Calculated properties

Formula; System; Functional; Remark; Initial-state part of BE(Ti 2p3/2) − BE(substrate Ti 2p3/2) [eV]
chlorinated rutile TiO2(110), with 2.6 terminal Cl and 2.6 bridging Cl per nm²; "surface Ti atom (bonded to 5 O, and to F of the adsorbate; 2.2 Å below the adsorbate-free surface's top heavy atom) beside reacted F2 (split into 2 × F (on Ti)), adsorbed at an areal density of 0.87/nm²"; r²SCAN ΔSCF on r²SCAN+rVV10 geometries; "its lab check passed, but had no case like this; the substrate's Ti line converged slowly; other products may be lower; less sure for a transition metal in a compound"; 0.11